{"formula": "ordered Ge0.5Si2.5N4", "sg": "#216", "xc": "RS-DDH", "theoretical band gap [eV]": 5.2}
{"formula": "GaAl2Sb3", "sg": "Immm", "xc": "r2SCAN", "density [g/cm³]": 5.864, "mean distance to the nearest neighbour [Å]": 2.841, "lattice constant a [Å]": 3.300, "lattice constant b [Å]": 5.680, "lattice constant c [Å]": 14.78, "mean distance from the Sb site to its 6 nearest neighbours [Å]": 2.923}
{"formula": "intermetallic RuIrGa2", "sg": "#225", "xc": "PBEsol", "energy of formation [eV/atom]": -0.4}
{"formula": "tantalum nitride Ta3N5", "sg": "#63", "case": "(010)-plane biaxial strain: +2.25%, cell clamped out of plane", "xc": "AM05", "theoretical smallest direct gap [eV]": 1.361}
{"formula": "cesium gold lithium arsenide Cs4AuLiAs2", "sg": "#12", "xc": "PBEsol", "remark": "doubtful", "hole mass (harmonic mean over directions) [m_e]": 1.391}
{"formula": "RuNiCuAl3", "sg": "P4mm", "xc": "PBEsol", "lowest optical phonon at the zone centre (negative if imaginary) [cm⁻¹]": 125.8}
{"formula": "Mo2Si2C", "sg": "P63/mmc", "xc": "PBEsol+DMFT", "largest lasting moment of a d shell in the paramagnet [μB]": 0.068, "largest instantaneous moment of a d shell [μB]": 1.735, "mass enhancement of the quasiparticles": 1.077}
{"formula": "Ca4Po3Te", "sg": "#221", "case": "under biaxial strain of +1.2% in the (001) plane", "xc": "HSE06", "theoretical band gap [eV]": 2.2}
{"formula": "intermetallic Ta3W2Co", "sg": "#123", "case": "lattice parameters set to Ta3W2Mo values", "xc": "r2SCAN", "theoretical band gap [eV]": 0.0}
{"formula": "BaAl2Te4", "sg": "I422", "xc": "PBEsol", "bulk modulus [GPa]": 26}
{"formula": "AgIrS2", "sg": "P-3m1", "case": "on the lattice of NaIrS2", "xc": "PBEsol", "lowest optical phonon at the zone centre (negative if imaginary) [cm⁻¹]": -36.81}
{"formula": "Hf2Cr3Mn", "sg": "R-3m", "case": "+3.6% uniaxial strain along [11-20]", "xc": "LDA (VWN)", "theoretical band gap [eV]": 0.0}